DFT results

baddeleyite-type HfO2, pair made of a W atom occupying a Hf lattice site and a S atom occupying an O lattice site (W_Hf–S_O), charge -1, spin 3/2, on the O site with 3 Hf at a mean 2.08 Å, about C1 symmetry, nucleus: Hf with 7 O at 1.99 to 2.28 Å, 3.84 Å from the atom with the most spin by DD-PBE0 on HSE06 geometries → net spin on the atom (in its Voronoi cell) 0.028 electrons
4H-CSi, pair made of the N interstitial and a Cl atom occupying a C lattice site (N_i–Cl_C), 4H polytype, charge -1, spin 1/2, on the hexagonal site of C, about Cs symmetry, nucleus: C with 4 Si at 1.88 to 1.89 Å, 3.54 Å from the atom with the most spin, mean of 2 alike by r2SCAN on HSE06 geometries → net spin on the atom (in its Voronoi cell) 0.005 electrons